crystal  case  functional  remark  result
single Ga atom adsorbed on a free-standing 1H-MoS2 monolayer containing one substitutional Nb at one Mo site  adatom at its adsorption site, supercell with 81 sheet atoms  HSE06+rVV10 on r²SCAN+rVV10 geometries  -  E_HOMO vs. vacuum level on the side with the atom -6.12 eV; lowest unoccupied molecular orbital (LUMO) energy with respect to the vacuum on the atom's side of the sheet -3.96 eV
4H-SiC  Hg_{Si}, Si(h) site, total magnetization 3 μ_B (q = +1) and 2 μ_B (q = 0)  HISS  this method missed its lab check  (0/+) level relative to the valence band maximum 0.79 eV; (0/+) level's depth below the conduction band minimum 2.89 eV